DFT results

According to r2SCAN, Y3MnAl3Si2 in P-62m (remark: not the ground state; doubtful) has a G_Hill of 72.67 GPa, a VRH-averaged elastic modulus E of 171.9 GPa, a C11 of 165.6 GPa, a C12 of 44.04 GPa, a C13 of 54.26 GPa and a C33 of 178.5 GPa. At the PET-OMat-S (machine-learned potential) level, Co2Ir3Ru2 in C2/m shows a G_Hill of 163.2 GPa, a VRH-averaged elastic modulus E of 403.6 GPa, a νH of 0.236, a polycrystalline longitudinal sound velocity of 5.446 km/s, a polycrystalline transverse sound velocity of 3.201 km/s and an elastic Debye temperature θD of 445.3 K. According to PET-MAD-S 1.6 (machine-learned potential), Ag2HgSiS3Se in Cm has a G_Hill of 15.26 GPa, a VRH-averaged elastic modulus E of 41.52 GPa, a νH of 0.360, a polycrystalline longitudinal sound velocity of 3.547 km/s, a polycrystalline transverse sound velocity of 1.657 km/s and an elastic Debye temperature θD of 194.9 K. According to AM05, delafossite CuInO2 in R-3m has a G_Hill of 31.76 GPa, a VRH-averaged elastic modulus E of 87.91 GPa, a νH of 0.384, a polycrystalline longitudinal sound velocity of 5.186 km/s, a polycrystalline transverse sound velocity of 2.250 km/s and an elastic Debye temperature θD of 314.5 K. According to MACE-MPA-0 (machine-learned potential), MoNb5Sn2 in P-4m2 has a G_Hill of 71.19 GPa, a VRH-averaged elastic modulus E of 185.1 GPa, a C11 of 263.6 GPa, a C12 of 92.21 GPa, a C13 of 94.07 GPa and a C33 of 306.1 GPa. According to MACE-MPA-0 (machine-learned potential), Co7Ti5 in P-3m1 has a G_Hill of 49.78 GPa, a VRH-averaged elastic modulus E of 136.1 GPa, a C11 of 270.6 GPa, a C12 of 129.8 GPa, a C13 of 125.4 GPa and a C33 of 235.8 GPa. According to MACE-MPA-0 (machine-learned potential), AgBaCrTe3 in P21/m has a G_Hill of 14.76 GPa, a VRH-averaged elastic modulus E of 38.31 GPa, a νH of 0.298, a polycrystalline longitudinal sound velocity of 2.860 km/s, a polycrystalline transverse sound velocity of 1.535 km/s and an elastic Debye temperature θD of 164.2 K. At the MACE-MPA-0 (machine-learned potential) level, AlAsGa2S2Te in Cm shows a G_Hill of 22.95 GPa, a VRH-averaged elastic modulus E of 59.20 GPa, an ω_max(Γ) of the simulation cell of 348.1 cm-1, a Ga2AlAsTe3–Ga2AlAsS3 mixing energy (Cm endmembers as reference) of 25.03 meV atom⁻¹, a νH of 0.290 and a polycrystalline longitudinal sound velocity of 4.339 km/s. According to r2SCAN, AlPo2Tl in I4/mcm has a G_Hill of 13.27 GPa, a VRH-averaged elastic modulus E of 33.69 GPa, a C11 of 33.64 GPa, a C12 of 18.38 GPa, a C13 of 15.21 GPa and a C33 of 58.59 GPa. At the r2SCAN level, B3N6NaSr4 in Im-3m shows a G_Hill of 44.00 GPa, a VRH-averaged elastic modulus E of 111.3 GPa, a C11 of 159.5 GPa, a C12 of 38.78 GPa, a C44 of 35.53 GPa and a νH of 0.265. According to SevenNet-l3i5 (machine-learned potential), In4AlGaP2Bi4 in C222 has a G_Hill of 13.49 GPa, a VRH-averaged elastic modulus E of 36.55 GPa, an ω_max(Γ) of the simulation cell of 299.4 cm-1, an In2GaPBi2–In2AlPBi2 mixing energy (I-4m2 endmembers as reference) of 0.920 meV atom⁻¹, a νH of 0.355 and a polycrystalline longitudinal sound velocity of 3.152 km/s. At the SevenNet-0 (machine-learned potential) level, Al2GaRu3 in Cmmm shows a G_Hill of 55.31 GPa, a VRH-averaged elastic modulus E of 149.9 GPa, a νH of 0.355, a polycrystalline longitudinal sound velocity of 5.349 km/s, a polycrystalline transverse sound velocity of 2.535 km/s and an elastic Debye temperature θD of 354.6 K. According to optPBE-vdW, delafossite copper scandium oxide in R-3m has a G_Hill of 45.47 GPa, a VRH-averaged elastic modulus E of 122.7 GPa, a C11 of 204.9 GPa, a C12 of 64.61 GPa, a C13 of 93.33 GPa and a C33 of 356.9 GPa. At the PET-OMat-S (machine-learned potential) level, Mn7AsP3 in P-6m2 shows a G_Hill of 73.60 GPa, a VRH-averaged elastic modulus E of 187.9 GPa, a C11 of 249.1 GPa, a C12 of 93.80 GPa, a C13 of 101.4 GPa and a C33 of 182.3 GPa. At the PBEsol level, ordered Cs0.25Rb0.75ScS2 in R3m shows a G_Hill of 29.44 GPa, a VRH-averaged elastic modulus E of 74.01 GPa, a C11 of 89.75 GPa, a C12 of 31.65 GPa, a C13 of 26.23 GPa and a C33 of 109.4 GPa. At the PET-OMAD-S+D3(BJ) (machine-learned potential) level, Al2AsGaSb2 in I-4m2 shows a G_Hill of 30.17 GPa, a VRH-averaged elastic modulus E of 77.43 GPa, a C11 of 107.0 GPa, a C12 of 26.56 GPa, a C13 of 46.07 GPa and a C33 of 84.55 GPa. According to SevenNet-l3i5 (machine-learned potential), FeNiVZn3 in I4/mmm has a G_Hill of 40.70 GPa, a VRH-averaged elastic modulus E of 111.4 GPa, an ω_max(Γ) of the simulation cell of 281.0 cm-1, a VNi2Zn3–VFe2Zn3 mixing energy (P4/mmm endmembers as reference) of 44.48 meV atom⁻¹, a νH of 0.369 and a polycrystalline longitudinal sound velocity of 5.010 km/s. At the HSE06 level, Cu2MgS2SiTe2 in Fmm2 shows a G_Hill of 25.35 GPa, a VRH-averaged elastic modulus E of 66.22 GPa, a νH of 0.306, a polycrystalline longitudinal sound velocity of 4.488 km/s, a polycrystalline transverse sound velocity of 2.372 km/s and an elastic Debye temperature θD of 277.7 K. According to SevenNet-l3i5 (machine-learned potential), V2CGe in R3m has a G_Hill of 47.67 GPa, a VRH-averaged elastic modulus E of 129.8 GPa, a C11 of 228.7 GPa, a C12 of 118.4 GPa, a C13 of 118.8 GPa and a C33 of 232.8 GPa. At the PET-OMAD-S (machine-learned potential) level, silver antimony sulfide in Pnma shows a G_Hill of 15.35 GPa, a VRH-averaged elastic modulus E of 41.15 GPa, a νH of 0.341, a polycrystalline longitudinal sound velocity of 3.445 km/s, a polycrystalline transverse sound velocity of 1.694 km/s and an elastic Debye temperature θD of 199.7 K. At the PET-OMAD-S (machine-learned potential) level, Pb3Y in Pm-3m shows a G_Hill of 8.72 GPa, a VRH-averaged elastic modulus E of 24.81 GPa, a C11 of 55.03 GPa, a C12 of 52.50 GPa, a C44 of 23.36 GPa and a νH of 0.422. According to MACE-MPA-0 (machine-learned potential), Ag2Au3Pt2 in C2/m has a G_Hill of 35.96 GPa, a VRH-averaged elastic modulus E of 99.32 GPa, a νH of 0.381, a polycrystalline longitudinal sound velocity of 3.365 km/s, a polycrystalline transverse sound velocity of 1.476 km/s and an elastic Debye temperature θD of 192.2 K. According to MACE-MPA-0 (machine-learned potential), CoIrZr2 in Cmcm has a G_Hill of 44.44 GPa, a VRH-averaged elastic modulus E of 120.8 GPa, a νH of 0.359, a polycrystalline longitudinal sound velocity of 4.462 km/s, a polycrystalline transverse sound velocity of 2.090 km/s and an elastic Debye temperature θD of 268.9 K. At the r2SCAN level, Al3GaN4 in I-42m shows a G_Hill of 126.6 GPa, a VRH-averaged elastic modulus E of 315.6 GPa, a C11 of 302.5 GPa, a C12 of 161.1 GPa, a C13 of 160.2 GPa and a C33 of 301.2 GPa.